DFT results

Calculations on cubic ZrN (ε_biax = +1.5% in the (001) plane, all other strains zero) with DFT-r2SCAN yield a D(E) averaged from about 0.2 eV below to about 0.2 eV above E_F of 0.335 states/eV per atom, a mean Fermi velocity ⟨v_F⟩ of 10.14 10⁵ m/s, an elastic strain energy of 10.39 meV atom⁻¹ and a mean biaxial stress (tension positive) of 9.162 GPa.

With revPBE, we obtain for Si4GeC3 in Cm (-1.5% uniaxial strain along [010]) a D(E) averaged from about 0.2 eV below to about 0.2 eV above E_F of 0.146 states/eV per atom.

Calculations on epsilon-FeSi-type NiSi ([110] axis strained uniaxially by -1.5%) with LDA (VWN) yield a D(E) averaged from about 0.2 eV below to about 0.2 eV above E_F of 0.339 states/eV per atom.

Calculations on TaCr3Si4 in R3 with revPBE yield a D(E) averaged from about 0.2 eV below to about 0.2 eV above E_F of 0.909 states/eV per atom.